First-principles data

hybrid DFT (HSE06) gives a complex of an indium-for-hafnium substitution and a tin-for-hafnium substitution in monoclinic HfO₂ (P2₁/c) (charge 0, spin 1/2, about C1 symmetry, nucleus: O with 3 Hf at 2.04 to 2.19 Å, 2.68 Å from the atom with the most spin) (remark: a lower, rearranged state exists) a principal ¹⁷O hyperfine value (smallest in size) of -1.11 MHz, a principal ¹⁷O hyperfine value (middle in size) of -1.58 MHz, a principal ¹⁷O hyperfine value (largest in size) of -33.3 MHz and a core-polarization part of the isotropic ¹⁷O hyperfine coupling of 8.91 MHz.
hybrid DFT (HSE06) gives the tantalum interstitial in sapphire (Al₂O₃) (charge 0, spin 1/2, about C1 symmetry, nucleus: O with 3 Al at 1.81 to 1.93 Å and 1 Ta at 2.18 Å, 2.18 Å from the atom with the most spin) a principal ¹⁷O hyperfine value (smallest in size) of 3.67 MHz, a principal ¹⁷O hyperfine value (middle in size) of 5.43 MHz, a principal ¹⁷O hyperfine value (largest in size) of -10.8 MHz and a core-polarization part of the isotropic ¹⁷O hyperfine coupling of 2.78 MHz.